Simulation summary

Task: estimate the B3LYP-D4/C-PCM with 12 explicit outer waters result for aqueous [Cu(H3SiO4)(OH)(H2O)3] (square pyramidal, doublet, ligand bound by 1 O, protonated at O ×3; ligand, in any protonation state: silicate).
Answer: average distance from copper to the oxygen donor atoms of the ligand 1.998 Å, average copper–hydroxide bond distance 1.939 Å, Cu–water bond distance (avg.) 2.175 Å, count of donated hydrogen bonds to outer-sphere water 7 and number of solute–outer water hydrogen bonds with the solute as acceptor 5